crystal & case & theory & remark & binding energy of the Pd 3d5/2 photoemission line (zero at the Fermi level, calibrated using one measured line) [eV] & Pd 3d5/2 chemical shift referenced to the substrate's own Pd 3d5/2 line [eV] & initial-state term of ΔE$_{B}$(Pd 3d5/2) relative to the substrate line [eV] & relaxation contribution to the Pd 3d5/2 chemical shift with respect to the substrate peak [eV] \\
\hline
clean Pd(111) & surface Pd atom (bonded to 9 Pd, and to W of the adsorbate; 0.1 Å below the adsorbate-free surface's top heavy atom) beside reacted W(CO)6 (split into C5O5W (on Pd) and CO (on Pd)), θ = 0.95 nm⁻² & r²SCAN ΔSCF on r²SCAN+rVV10 geometries & its lab check passed, but had no case like this; other products may be lower & 335.57 & 0.49 & 0.24 & 0.25 \\